First-principles data

compound & space group & functional & refractive index & birefringence & lab value \\
\hline
Rb2Ti3O7 & C2/m & r2SCAN, of the electrons alone, at long wavelengths & 2.019 & 0.134 & - \\
B2 TlCl & - & r2SCAN, of the electrons alone, at long wavelengths & 2.221 & 0.000 & refractive index 2.247 (cubic, at 589 nm) \\
KScTe$_2$ & R$\bar{3}$m, #166 & r2SCAN, of the electrons alone & 2.649 & 0.600 & - \\
TeO$_2$ & C2/c, #15 & PBEsol, of the electrons alone & 2.189 & 0.407 & TeO2 (phase not stated): refractive index 2.26 (at 633 nm, circularly polarised light); TeO2 (tellurite, Pbca): size of the birefringence 0.35 (single crystal, at 671 nm) \\
half-Heusler TiIrSb & - & r2SCAN, of the electrons alone, at long wavelengths & 4.027 & 0.000 & - \\
Sr(IO$_3$)$_2$ & P2$_1$, #4 & r2SCAN, of the electrons alone, at long wavelengths & 1.875 & 0.184 & - \\
KOCN & Ima2, #46 & r2SCAN, of the electrons alone, at long wavelengths & 1.514 & 0.124 & - \\
RbBiSbF$_7$ & Pmn2$_1$, #31 & r2SCAN, of the electrons alone, at long wavelengths & 1.617 & 0.092 & - \\
Na$_2$SiN$_2$ & Ibam, #72 & r2SCAN, of the electrons alone, at long wavelengths & 1.852 & 0.210 & - \\
AlVO$_4$ & I4$_1$/a, #88 & r2SCAN, of the electrons alone, at long wavelengths & 1.888 & 0.260 & - \\
LiAsO$_2$ & P2$_1$, #4 & r2SCAN, of the electrons alone, at long wavelengths & 1.796 & 0.187 & - \\
OsPS & P2$_1$/c, #14 & r2SCAN, of the electrons alone & 3.892 & 0.151 & - \\
CaMg$_2$TeO$_6$ & R3, #146 & r2SCAN, of the electrons alone, at long wavelengths & 1.820 & 0.021 & - \\
AgScS$_2$ & Fd$\bar{3}$m, #227 & HSE06, of the electrons alone, at long wavelengths & 2.671 & 0.000 & - \\
NaZnP & P4/nmm, #129 & r2SCAN, of the electrons alone & 2.804 & 0.456 & - \\
Cs$_2$K$_7$O$_3$I$_3$ & P4/mmm, #123 & r2SCAN, of the electrons alone, at long wavelengths & 1.742 & 0.042 & - \\
Na$_2$TiO$_3$ & C2/m, #12 & r2SCAN, of the electrons alone, at long wavelengths & 1.907 & 0.373 & - \\
PbAcO$_2$Cl & Cmcm, #63 & r2SCAN, of the electrons alone, at long wavelengths & 2.095 & 0.058 & - \\
TaO(AsO$_4$) & Cc, #9 & r2SCAN, of the electrons alone, at long wavelengths & 1.962 & 0.233 & - \\
Ba$_8$Hf$_7$TiO$_{24}$ & P4mm, #99 & r2SCAN, of the electrons alone, at long wavelengths & 2.108 & 0.016 & - \\
PbBi$_2$S$_4$ & R$\bar{3}$m, #166 & r2SCAN, of the electrons alone, at long wavelengths & 3.311 & 0.899 & - \\
Mg$_3$GaN$_3$ & R3m, #160 & r2SCAN, of the electrons alone, at long wavelengths & 2.268 & 0.035 & - \\
K$_4$Al$_3$Si$_3$O$_{12}$Cl sodalite & - & r2SCAN, of the electrons alone, at long wavelengths & 1.484 & 0.000 & - \\
MgSc$_2$O$_4$ & Fd$\bar{3}$m, #227 & r2SCAN, of the electrons alone, at long wavelengths & 1.930 & 0.000 & - \\